Simulation summary

m-ZrO2, hafnium–niobium defect pair (HfZr–NbZr), charge -1, spin 1, about C1 symmetry, nucleus: Zr with 7 O at 2.07 to 2.26 Å, 3.43 Å from the atom with the most spin
functional: HSE06
remark: not checked against measurements
quadrupole coupling eQVzz/h of ⁹¹Zr: -20.6 MHz
field-gradient asymmetry η: 0.39

HfZrO4 in Pc, No. 7, tantalum–vacancy defect pair (TaHf–VO), polar orthorhombic phase, Hf and Zr in alternate (001) planes, charge -2, spin 1/2, on the O site with 1 Hf and 2 Zr at a mean 2.11 Å, about C1 symmetry, nucleus: Zr with 6 O at 2.16 to 2.46 Å and 1 Ta at 2.83 Å, 2.83 Å from the atom with the most spin
functional: DD-PBE0 on HSE06 geometries
remark: not checked against measurements
quadrupole coupling eQVzz/h of ⁹¹Zr: -47.3 MHz